Compound & Space group & Case & Functional & Result \\
\hline
Na5LaW4O16 & I41/a & Mg substituting for Na (6-fold site), 1 in 10 & PBEsol & net spin moment of the cell 1 μB \\
K2LaO6At & Fm-3m & (110)-oriented surface, 6.1 Å thick & PBEsol & electron affinity 4.60 eV \\
Nb2ZnAl3 & P63/mmc & Ni-for-Zn substitution (Ni_{Zn}), substituted fraction x = 1/6 & LDA & density of states within about 0.4 eV of the Fermi level 0.357 states/eV per atom \\
W3TaMo2Al2 & Pmm2 & - & r2SCAN & bulk modulus 244 GPa \\